DFT results

Al substituting for Si in atomic layer 1 of the interface between amorphous Ti0.50Si0.50 and Si (site 3, coordinated by 4 Ti and 2 Si, sample 6); HSE06 + spin-orbit coupling; segregation energy relative to the bulk -1.14 eV; shift in the Schottky barrier for electrons 0.100 eV
a Σ13(510) grain boundary in Cu with its roomy atom taken out and S for its tight atom; LDA (CP2K, on a learned potential's structure, grid ry: 600, mesh ang: 28, transmission mesh ang: 130); specific resistance γ_R 0.482 fΩ m²
O hopping along Si⁰-Si²⁺-O at a Si(001)/SiO2 interface, model A (entry 30: Si-Si 2.39 Å, Si-O-Si 141°) at +3.0% strain; r²SCAN (VASP, relaxed, arrangements: 3); energy difference for the hop (final minus initial) 5.08 eV
oxygen on Nb(110), after 1000 L of O2 at 250 K; r²SCAN (VASP); chemisorption energy of the last oxygen atoms added -3.73 eV; mean adsorption energy of oxygen -4.50 eV
oxygen on a monolayer of Rh on Ir(111), after 10 L of O2 at 450 K; kinetic Monte Carlo on BEEF-vdW (VASP); O coverage 0.46 ML
Si migration along O-Si⁴⁺-O in amorphous SiO2 (model A, around site 21, Si-O-Si angles 125° and 130°); HSE06 (VASP, on a learned potential's structure, mesh: 2); energy difference for the hop (final minus initial) 0.400 eV
Cu Σ3(110) twist GB co-doped with C and S on the large- and small-volume substitutional sites, respectively; r²SCAN (VASP, on a learned potential's structure, cutoff ev: 450, mesh ang: 32); ΔE_seg per defect -0.62 eV
oxygen on Ir(111) at +0.5% strain; BEEF-vdW (Quantum ESPRESSO, free layers: 2, k points: 12, layers: 4); differential O adsorption energy from 1/2 to 1 ML -0.4 eV
oxygen adsorbed on +2%-strained Ru(0001) after dosing 3 L O2 at 400 K; BEEF-vdW (VASP); chemisorption energy of the last oxygen atoms added -2.17 eV; mean adsorption energy of oxygen -2.57 eV
Si hopping along Si³⁺-O-C(for Si⁴⁺) at a Si(110)/SiO2 interface, model D (across 32: Si-O-Si 178°) at +4.0% strain; DFT-HSE06; defect formation energy relative to the atom in c-Si 2.48 eV; energy difference for the hop (final minus initial) -1.67 eV
insertion of BF into the H3C–SiH3 bond; CCSD(T) (Psi4, basis: cc-pV(T+d)Z); S–T gap of the attacking species 349.71 kJ/mol
a Σ5(210) grain boundary in Mo; r²SCAN (VASP, on a learned potential's structure, cutoff ev: 450, grain ang: 15, mesh ang: 45, relaxed ang: 10, semicore: True); grain-boundary energy γ_GB 2.219 J m⁻²
wide model 7 of the a-Ti0.50Si0.50/Si interface with B_Si in plane 4 (site 8, 4 Si in the first shell); HSE06 + spin-orbit coupling; segregation energy relative to the bulk -0.66 eV; shift in the Schottky barrier for electrons 0.378 eV
interstitial As in the amorphous film of an a-Ti0.50Si0.50/Si contact (site 1, 4 Ti and 3 Si neighbors, sample 23); HSE06 + spin-orbit coupling; segregation energy relative to the bulk -1.30 eV; shift in the Schottky barrier for electrons -0.04 eV
substitutional Sn on Si site 2 (1 Ti and 4 Si neighbours) in plane 1 of the a-Ti0.50Si0.50/Si contact (wide sample 9); DFT-r2SCAN; volume change on adding the dopant 11.4 Å³; post-dopant-removal residual energy -0.047 eV; absolute residual ΔV after dopant removal 1.9 Å³
P substituting for Si in atomic layer 1 of the interface between amorphous Co0.50Si0.50 and Si (site 1, coordinated by 1 Co and 3 Si, sample 2); r²SCAN (VASP, relaxed, k points: 4); segregation energy relative to the bulk -0.91 eV; shift in the Schottky barrier for electrons -0.190 eV; volume change on adding the dopant -0.480 Å³
Sb-doped a-Mo0.33Si0.67/Si contact (sample 2, dopant on Si site 4 in plane 2, with 4 Si neighbors); HSE06 (our DFT code, unrelaxed, k points: 2, spin orbit: False); segregation energy relative to the bulk -0.86 eV; shift in the Schottky barrier for electrons -0.509 eV
free H3Si-OSiH3; ωB97M-V (PySCF); energy required to break the Si-O bond 5.493 eV
Al in a void of the film (site 2, with 1 Mo and 5 Si as neighbours) at a contact of amorphous Mo0.33Si0.67 on Si, sample 3; DFT-r2SCAN; volume change on adding the dopant 0.645 Å³; post-dopant-removal residual energy 0.00080 eV; absolute residual ΔV after dopant removal 0.11 Å³
(110) twist grain boundary (Σ = 3) of Cu with its lattice site of small atomic volume left vacant; r²SCAN (CP2K, on a learned potential's structure, mesh ang: 28, transmission mesh ang: 130); specific resistance γ_R 0.133 fΩ m²
In-on-Ge defect in atomic layer 3 (site 3, next to 2 Ge and 2 Si atoms) of the Si0.5Ge0.5/amorphous Ti0.50(Si,Ge)0.50 junction, sample 10; r²SCAN (VASP, relaxed, k points: 4, spin orbit: False); segregation energy relative to the bulk -0.47 eV; shift in the Schottky barrier for electrons 0.273 eV; volume change on adding the dopant -1.77 Å³
P dopant occupying Si site 1 in layer 3 of an amorphous Ti0.50(Si,Ge)0.50 contact to Si0.5Ge0.5 (2 Ge and 2 Si nearest neighbors, sample 1); r²SCAN (VASP, unrelaxed, k points: 4); segregation energy relative to the bulk -0.48 eV; shift in the Schottky barrier for electrons -0.547 eV
the insertion of B(OCH3) into H3Si-SnH3; ωB97M-V (PySCF); barrier to insertion 65.14 kJ/mol
He hopping along Si⁰-Si¹⁺-O at a Si(110)/SiO2 interface, model B (entry 28: Si-Si 2.34 Å, Si-O-Si 133°); r²SCAN (VASP, on a learned potential's structure, mesh: 2); defect formation energy relative to the atom in c-Si -1.18 eV
chemisorbed oxygen on Ce(111); the mean of r²SCAN and BEEF-vdW (remark: may be unconverged); work function shift at 1/4 ML coverage 0.06 eV
As at film void site 3 (neighbors Ti ×3, Ge ×2, Si ×2) in a-Ti0.50(Si,Ge)0.50/Si0.5Ge0.5 contact stack sample #17; DFT-r2SCAN; volume change on adding the dopant 16.2 Å³; post-dopant-removal residual energy 5e-05 eV; absolute residual ΔV after dopant removal 0.20 Å³
Sb substituting for Si in atomic layer 2 of the interface between amorphous Ti0.50Si0.50 and Si (site 2, coordinated by 1 Ti and 4 Si, sample 26); HSE06 + spin-orbit coupling; segregation energy relative to the bulk -0.57 eV; shift in the Schottky barrier for electrons -0.09 eV
(10-11) ruthenium grain boundary containing an interstitial oxygen impurity in cavity 1; r²SCAN (CP2K, on a learned potential's structure, mesh ang: 28, transmission mesh ang: 130); specific resistance γ_R 0.825 fΩ m²
oxygen on a monolayer of Al on Ag on Au(111); RPA (VASP, free layers: 2, layers: 4); adsorption energy E_ads of O at 1/4 monolayer -4.12 eV
O adsorbed on monolayer Ni on Co(0001) under +1.5% strain; the mean of r²SCAN and BEEF-vdW; adsorption energy E_ads of O at 1/4 monolayer -2.20 eV; work function shift at 1/4 ML coverage 1 eV; energy change ΔE for reversing the order of the top two layers beneath an oxygen adlayer -0.11 eV/atom
a (10-15) grain boundary in Ru with S for its roomy atom; DFT-r2SCAN; ΔE_seg per defect -1.32 eV; grain-boundary energy γ_GB 1.25 J m⁻²; excess volume 0.691 Å; specific resistance γ_R 0.737 fΩ m²
sample 4 of the junction between Si0.5Ge0.5 and amorphous Ti0.33(Si,Ge)0.67 with Sn in place of Ge (atomic layer 2, site 4, first coordination shell: 1 Ti, 3 Ge, 1 Si); a tunnelling model on HSE06 + spin-orbit coupling; log₁₀ of the contact resistance-area product in Ω·cm² -8.94